Formula; Symmetry; Method; Result
orthorhombic Al₄N₃P; Pmm2; DFT (PBEsol); atomic volume 12.4 Å³ per atom
orthorhombic Au₃Ag; Pmm2; DFT (PBEsol); electron-phonon resistivity at 300 K 3.3 μΩ cm
tetragonal CaSc₂AlO; P4/mmm; DFT (LDA); atomic volume 17.3 Å³ per atom
cubic NbCo₂Zn; Fm3̄m; DFT (LDA); "near-Fermi-level density of states (DOS, window half-width ≈ 0.2 eV) 0.993 states/eV per atom; average Fermi velocity 2.069 10⁵ m/s; largest single-site spin moment (m_max) 0.003 μ_B"